Computed values

[PBEsol] AlSnTa2V2 (C2/m): density of states N(E) averaged over approximately EF ± 0.4 eV = 0.828 states/eV per atom, highest zone-center phonon frequency of the computed cell = 480.7 cm-1, E_mix (ref. TaVSn and TaVAl, both Imma) = -16.24 meV per atom
[LDA] Sr3CaAg6In2 (Pm): density of states N(E) averaged over approximately EF ± 0.4 eV = 0.552 states/eV per atom
[r2SCAN] Ba3Sr3Zn2 (Immm): density of states N(E) averaged over approximately EF ± 0.4 eV = 1.028 states/eV per atom, highest zone-center phonon frequency of the computed cell = 107.9 cm-1, E_mix (ref. Sr3Zn and Ba3Zn, both P4/mmm) = -0.674 meV per atom
[HSE06] Au2CdCuSc2 (I4/mmm): density of states N(E) averaged over approximately EF ± 0.4 eV = 0.208 states/eV per atom
[HISS+SOC] CuIn3La (Fmm2): density of states N(E) averaged over approximately EF ± 0.4 eV = 0.249 states/eV per atom
[HISS] GeSn7 (I-42m): density of states N(E) averaged over approximately EF ± 0.4 eV = 0.389 states/eV per atom, highest zone-center phonon frequency of the computed cell = 150.3 cm-1, mixing energy relative to Sn and Ge in the I41/amd structure = 14.64 meV per atom
[r2SCAN+SOC] BiNb2V (P4/mmm): density of states N(E) averaged over approximately EF ± 0.4 eV = 0.665 states/eV per atom
[PBEsol] Zr2AlC (C2/m): density of states N(E) averaged over approximately EF ± 0.4 eV = 0.426 states/eV per atom, highest zone-center phonon frequency of the computed cell = 595.0 cm-1
[r2SCAN] HfNbSe8Zr2 (C2/m), (100) biaxial strain, ε = +2%: density of states N(E) averaged over approximately EF ± 0.4 eV = 0.353 states/eV per atom
[PBEsol] MoCo6Ga (P4/mmm): density of states N(E) averaged over approximately EF ± 0.4 eV = 1.278 states/eV per atom, Hill shear modulus = 139.0 GPa, E_VRH = 354.7 GPa, elastic stiffness constant C11 = 482.8 GPa, elastic stiffness constant C12 = 98.73 GPa, elastic stiffness constant C13 = 204.8 GPa
[HISS] CrGe4V3Zr4 (C2/m), at 15 GPa: density of states N(E) averaged over approximately EF ± 0.4 eV = 0.274 states/eV per atom
[PBEsol] Ba4Cd (P-1): density of states N(E) averaged over approximately EF ± 0.4 eV = 1.292 states/eV per atom, highest zone-center phonon frequency of the computed cell = 89.79 cm-1
[vdW-DF2] MgScCoNi3 (R3m): density of states N(E) averaged over approximately EF ± 0.4 eV = 1.000 states/eV per atom, spin polarization around the Fermi energy = -39.42 %, maximum site-projected spin moment = 0.965 Bohr magnetons
[r2SCAN] CuAl2-type NiTa2: density of states N(E) averaged over approximately EF ± 0.4 eV = 0.839 states/eV per atom
[LDA] CoGe2LaMn (I-4m2): density of states N(E) averaged over approximately EF ± 0.4 eV = 1.000 states/eV per atom, spin polarization around the Fermi energy = -7.21 %, maximum site-projected spin moment = 2.534 Bohr magnetons
[MN12-SX] Mg2AgPtSb2 (P-4m2): density of states N(E) averaged over approximately EF ± 0.4 eV = 0.276 states/eV per atom